ωB97M-V//r²SCAN+rVV10 predicts that tricarbonyl(2,3-dimethylbutadiene)ruthenium adsorbed on a full inhibitor layer of acetic acid (bound by AcOH + OH* → C2H3O2* + H2O; 3.4 per nm²) on a-SiO2 (4.1 OH/nm²) (1.45 nm² periodic slab model) (remark: not checked against measurements; one patch of a glass that a learned potential made; the slab has a lower form) has an E_ads of the molecule (negative = bound) of -0.84 eV.